According to HSE, an Al vacancy near the interface of SiO2 on the polar faces of Al0.25Ga0.75N (3.9 Å into the Al0.25Ga0.75N from interface 2, the N face, (000-1), of Al0.25Ga0.75N against SiO2, at a site bonded to 4 N) (remark: one site in one model; a metastable level; a broken-symmetry spin state; this method missed its lab check) has a vertical level above valence band of Al0.25Ga0.75N (charge +1 to 0) of 1.24 eV, a relaxation energy after the vertical transition (charge +1 to 0) of 0.48 eV, a vertical level above valence band of Al0.25Ga0.75N (charge 0 to +1) of 0.11 eV, a relaxation energy after the vertical transition (charge 0 to +1) of 0.64 eV and a mass-weighted displacement ΔQ between the charge states (+1/0) of 1.7 amu^½ Å.

According to HSE, an N vacancy near the interface of Si3N4 on the polar faces of Al0.25Ga0.75N (5.0 Å into the amorphous Si3N4 from interface 1, the metal face, (0001), of Al0.25Ga0.75N against Si3N4, at a site bonded to 3 Si) (remark: one site in one model; a metastable level; the glass itself may hold the carrier; includes a wider rearrangement of the stack; the carrier is trapped on other atoms nearby; this method missed its lab check) has a vertical level above valence band of Al0.25Ga0.75N (charge +2 to +1) of 1.66 eV, a relaxation energy after the vertical transition (charge +2 to +1) of 0.88 eV and a mass-weighted displacement ΔQ between the charge states (+2/+1) of 1.6 amu^½ Å.